## the reaction cyclo[CCCH2CHCHCHCHCH]* → cyclo[CCCH2CHCCHCHCH]* + H* on Rh(100)
r2SCAN+rVV10//rev-vdW-DF2 results
remark: the same calculation in rev-vdW-DF2 missed its lab check
activation energy from the adsorbed reactant: 0.50 eV

## acac ligand detachment from Mo(acac)3* to give Mo(acac)2* + acac* on Mo(110) with Si preadsorbed at 11.4 × 10¹⁴ atoms/cm², 1.75 nm² cell, acac: acetylacetonate
rev-vdW-DF2 results
remark: this method missed its lab check on clean surfaces' barriers; the barrier may be far too high, as the path may not begin at the reactant's lowest pose; the path may rise further; only an estimate, as no saddle converged
activation energy from the adsorbed reactant: 1.23 eV
apparent activation barrier, referenced to the gas-phase reactant: -0.43 eV

## reaction hfac* → CHC(CF3)O* + CF3CO* on Ir(100), hfac: hexafluoroacetylacetonate
r2SCAN+rVV10//rev-vdW-DF2 results
remark: the same calculation in rev-vdW-DF2 missed its lab check
activation energy from the adsorbed reactant: 0.59 eV

## surface reaction CH3CH2OH(ads) → CH2CH2OH(ads) + H(ads) on Cp-covered Ru(0001) (1.9 Cp nm⁻²), 1.59 nm² of surface per periodic cell
optB88-vdW//rev-vdW-DF2 results
remark: the same calculation in rev-vdW-DF2 missed its lab check on clean surfaces' barriers
activation energy from the adsorbed reactant: 0.86 eV
reverse barrier referenced to the products adsorbed separately: 0.92 eV